{"compound": "Sr16PtTe15O64", "space_group": "P2", "method": "r²SCAN", "ΔEf [eV per atom]": -1.95}
{"compound": "Rh2InAl", "space_group": "P4/mmm", "method": "r²SCAN", "cell volume per atom [Å^3/atom]": 14.8}
{"compound": "Li6Nb5WOF35", "space_group": "P1", "method": "r²SCAN+rVV10", "ρ_calc [g/cc]": 4.07, "formation energy with respect to competing phases [meV atom⁻¹]": 28, "cohesive energy [eV per atom]": 5.06}
{"compound": "BaSrSiO4", "space_group": "P21/c", "method": "HSE06", "calculated Eg [eV]": 6.57}
{"compound": "BaCuSi", "space_group": "P213", "system": "(201) face", "method": "PBEsol", "specific surface energy [J/m^2]": 0.76}
{"compound": "SiB2N3", "space_group": "P-6", "method": "r²SCAN", "cell volume per atom [Å^3/atom]": 10.4}
{"compound": "Ta2HgC", "space_group": "P63/mmc", "system": "(10-10) face", "method": "r²SCAN+rVV10", "work function Φ [eV]": 4.38}
{"compound": "Ni3GeB", "space_group": "Im-3", "method": "r²SCAN", "cell volume per atom [Å^3/atom]": 11.0}
{"compound": "Si39C41", "space_group": "P-4", "system": "(210) face", "method": "r²SCAN", "specific surface energy [J/m^2]": 3.10}
{"compound": "K16B8O21", "space_group": "P1", "system": "(11-1) face", "method": "r²SCAN", "specific surface energy [J/m^2]": 0.40}
{"compound": "Pb2Ti3O8", "space_group": "C2/m", "method": "r²SCAN+rVV10", "cell volume per atom [Å^3/atom]": 13.6}
{"compound": "zinc hydroxyfluoride", "space_group": "Pnma", "system": "(010) face", "method": "r²SCAN", "specific surface energy [J/m^2]": 0.54}
{"compound": "Sr3Ge2", "space_group": "P4/mbm", "system": "(201) surface", "method": "r²SCAN", "work function Φ [eV]": 2.91}
{"compound": "Ta2WAu", "space_group": "P4/mmm", "method": "r²SCAN", "ΔEf [eV per atom]": -0.05}
{"compound": "Na2TiS3", "space_group": "C2/m", "method": "r²SCAN+rVV10", "magnetic moment per atom [μ_B/atom]": 0.00}
{"compound": "Mo3Ga2Ge4", "space_group": "Fdd2", "method": "r²SCAN+rVV10", "remark": "the magnetic order is undecided", "maximum local magnetic moment [μB]": 0.31, "Js [T]": 0.09, "absolute value of the spin polarization at EF [%]": 15, "energy advantage of parallel spin alignment over the best alternative arrangement [meV per magnetic atom]": 2.5}